Computed values

- amorphous phase of In-Ga-Zn-O with 5:1:6 cation stoichiometry, O atom (neighbours Zn at 2.11 Å (which has 4 O), In at 2.14 Å (5 O), In at 2.15 Å (4 O), In at 2.17 Å (6 O); 2.61 Å from the defect) at an O vacancy (charge +1; the missing O was bonded to 1 In and 3 Zn; nearest metals Zn at 1.8 Å, In at 2.0 Å, Zn at 2.5 Å, Zn at 2.8 Å and Zn at 3.7 Å): LAK on r²SCAN geometries (remark: a learned potential made the glass; it may ionize in a larger cell; this form is never the stable one in HSE06) net s spin on the atom (in its PAW sphere) 0.008 electrons, net p spin on the atom (in its PAW sphere) 0.070 electrons
- gas-phase ion-pair formation e⁻ + tfac → CH3C(O)CHCCF3⁺ (as loosely held pieces) + O⁻ + e⁻, parent molecule: the neutral radical of the trifluoroacetylacetonato ligand: r²SCAN-D4//ωB97X-D3(BJ) (remark: not checked against measurements) thermochemical threshold energy at 0 K 11.89 eV
- wurtzite GaN [P63mc], Na on Ga's site, charge -1, spin 1/2, about Cs symmetry, nucleus: N with 4 Ga at 1.94 to 1.96 Å, 2.93 Å from the atom with the most spin, mean of 2 alike: PBEsol on HSE06 geometries isotropic ¹⁴N hyperfine coupling a 2.83 MHz, axial ¹⁴N hyperfine coupling b (A∥ = a + 2b) 2.60 MHz, quadrupole coupling eQVzz/h of ¹⁴N 0.16 MHz, net spin on the atom (in its Voronoi cell) 0.049 electrons
- solute GeCl$_3$-OGeH$_3$ in liquid H2O, dash indicates the target bond, before onset of attack: B3LYP-D4/C-PCM Ge-O distance (bond to the leaving group) 1.733 Å
- RbC8 [Fddd], r2SCAN structure, axes a < b < c: r²SCAN + spin-orbit coupling ballistic conductance per area (across the (001) plane) 0.0752 ×10¹⁵ S/m², ballistic conductance per area (across the (100) plane) 0.432 ×10¹⁵ S/m², ballistic conductance per area (across the (010) plane) 0.411 ×10¹⁵ S/m², ballistic conductance per area (across the (110) plane) 0.413 ×10¹⁵ S/m², ballistic conductance per area (across the (101) plane) 0.423 ×10¹⁵ S/m², ballistic conductance per area (across the (011) plane) 0.387 ×10¹⁵ S/m²
- underdense amorphous InGaZnO$_4$ of density 4.75 g/cm³, Ga atom (bonded to 4 O; 2.46 Å from the defect) at interstitial H (charge +1; as a hydroxyl; nearest metals Zn at 2.4 Å, Ga at 2.5 Å, Zn at 2.7 Å, Zn at 3.3 Å and Zn at 3.3 Å): r2SCAN (remark: such values missed their lab check; a learned potential made the glass; includes a lasting rearrangement of the glass) quadrupole coupling C_Q of ⁷¹Ga 20.4 MHz, field-gradient asymmetry η 0.67
- TiN(100) + 2.8 F/nm² (adsorbed on the bare surface), surface area of 0.71 nm² per cell: r²SCAN+rVV10 number of broken back bonds in the cell 0.0
- TlCu$_2$Se$_2$ [I4/mmm, tetragonal], relaxed using the r2SCAN functional: LAK + Boltzmann transport with a constant relaxation time (remark: the same calculation in r2SCAN missed its lab check on Hall coefficients for a constant mean free path; so anisotropic that a polycrystal's value can lie far from the mean) ordinary weak-field Hall coefficient at 295 K (negative if electron-like) (field along a) 0.184 ×10⁻¹⁰ m³/C, ordinary weak-field Hall coefficient at 295 K (negative if electron-like) (field along c) 1.99 ×10⁻¹⁰ m³/C, ordinary weak-field Hall coefficient at 295 K (negative if electron-like) (averaged over directions) 0.787 ×10⁻¹⁰ m³/C
- monoclinic ZrO$_2$($\bar{1}$11) hydroxylated to 4.5 bridged OH groups/nm², Cl atom (bonded to Mo) of intact adsorbed MoO2Cl2, adsorption density 0.75 nm⁻²: r²SCAN+rVV10 (remark: a bond of the surface opens) bond length Cl-Mo 2.29 Å, height above the adsorbate-free surface's top heavy atom 3.3 Å
- electron-induced heterolytic cleavage CrO$_2$(OH) → CrO(OH)⁺ + O⁻ in the gas phase: CCSD(T)//ωB97X-D3(BJ) (remark: not checked against measurements; some of this molecule's thresholds have a large triples correction; spin-contaminated) thermochemical threshold energy at 0 K 12.24 eV
- a free-standing (100) film of 2 cation layers cut from antipolar orthorhombic (Pbca) Hf0.5Zr0.5O2, indexed on a 10.0 × 5.2 × 5.1 Å cell, Hf and Zr in alternate planes, bare: HSE06 on r²SCAN+rVV10 geometries (remark: not checked against measurements; the k-mesh can miss a band edge) electron affinity (from the bulk band edge, mean of both faces) 2.54 eV
- gas-phase reaction MoOCl2 → MoOCl + Cl: PBE0-D3(BJ) reaction enthalpy at 298 K 426.9 kJ/mol, reaction entropy at 298 K and 1 bar 130 J/(mol K)
- SiO$_2$ with an amorphous structure, one NO molecule, at the top of the barrier for crossing a ring of 8 Si and 8 O at one periodic cell's bottleneck, centred 2.04 Å from the nearest atom of the undisturbed structure, closest gas–glass contact N–O 2.47 Å: r²SCAN+rVV10 (remark: a learned potential made the glass; the search can miss sites where the gas takes an electron or reacts) harmonic wavenumber of the guest with the glass held still (highest mode) 1960 cm-1, harmonic wavenumber of the guest with the glass held still (2nd highest mode) 270 cm-1, harmonic wavenumber of the guest with the glass held still (3rd highest mode) 230 cm-1, harmonic wavenumber of the guest with the glass held still (4th highest mode) 180 cm-1, harmonic wavenumber of the guest with the glass held still (5th highest mode) 120 cm-1
- reaction Rh(CH2CHCHCH2)(Cp)* + O* → Rh(Cp)* + CH2CHCHCH2O* on Rh(211): rev-vdW-DF2 (remark: this method puts whole depositions too far uphill) reaction energy (each species adsorbed separately) -0.62 eV
- amorphous phase of In-Ga-Zn-O with 1:3:6 cation stoichiometry, In atom (bonded to 6 O; to 5 O without the defect; 3.91 Å from the defect) at interstitial H (charge -1; as a hydroxyl; nearest metals Zn at 2.4 Å, Ga at 2.4 Å, Zn at 2.6 Å, Ga at 2.9 Å and Zn at 3.2 Å): LAK on r²SCAN geometries (remark: such values missed their lab check, which had only other elements; a learned potential made the glass; it may ionize in a larger cell; metals trap two of the electrons, and in HSE06 such forms are almost never as stable as charge +1) quadrupole coupling C_Q of ¹¹⁵In -364 MHz
- W (110), bare, HfI4 adsorbed on a full inhibitor layer of butylphosphonic acid (bound by BuPO3H2 → PC4H10O3* + ½ H2; 5.4 per nm²), A = 1.48 nm² per cell: optB88-vdW//r²SCAN+rVV10 (remark: not checked against measurements) molecular adsorption energy (negative if bound) -0.79 eV